DFT results

DFT (PBEsol) run on Sc2Ni2Zn in Immm finished: density of states N(E) averaged over approximately EF ± 0.2 eV = 0.638 states/eV per atom, Voigt–Reuss–Hill shear modulus = 45.36 GPa, aggregate Young's modulus Y (VRH) = 120.6 GPa, ħω_p (directional average) = 4.140 eV, orientationally averaged ρλ figure of merit = 12.33 10⁻¹⁶ Ω m², Poisson's ratio (Voigt–Reuss–Hill average) = 0.329
hybrid DFT (HSE06) run on ZrTa2C in No. 194 finished: density of states N(E) averaged over approximately EF ± 0.2 eV = 0.707 states/eV per atom
vdW-DF-cx run on InCu2PSe4 in No. 121 finished: formation energy = -0.03 eV/atom
DFT (LDA) run on NiSn2 in No. 225 finished: V/N = 19.3 Å³ per atom
PET-OMat-S+D3(BJ) (machine-learned potential) run on Cd6Be2Se5Te3 in P3m1 finished: elastic stiffness coefficient c44 = 12.40 GPa, Poisson's ratio (Voigt–Reuss–Hill average) = 0.370, aggregate compressional wave velocity VP = 3.479 km s⁻¹, S-wave velocity of the polycrystalline material = 1.579 km s⁻¹, Debye temperature from elastic constants = 175.3 K
DFT (PBEsol) run on Ba2HfZrP4 in P2/m finished: mass per unit volume = 5.856 g/cm3, average nearest-neighbor distance ⟨dNN⟩ = 2.775 angstrom, a = 6.778 angstrom, b = 3.904 angstrom, unit-cell parameter c = 7.505 angstrom, cell angle beta (conventional cell) = 107.4 deg
hybrid DFT (HSE06) run on Sr2Zn in No. 139 finished: V/N = 38.8 Å³ per atom
DFT (r2SCAN) run on Tl2PdCl3Br in No. 38, +1.6% axial strain in the [001] direction finished: static dielectric constant κ = 11.8
hybrid DFT (HSE06) run on CsNaZrF6 in P312 finished: calculated direct band gap = 9.039 eV
DFT (PBEsol) run on TaNb2Au6 in No. 166, pressurized to 2 GPa (remark: without LO-TO splitting) finished: highest phonon wavenumber at q = 0 (without LO–TO splitting) = 194 cm^-1
MACE-MPA-0 (machine-learned potential) run on ZrRuAuZn in No. 119 finished: V/N = 16.7 Å³ per atom
SOGGA run on Zn2Hg4Se5Te in P3m1 (remark: without LO-TO splitting) finished: highest phonon wavenumber at q = 0 (without LO–TO splitting) = 218 cm^-1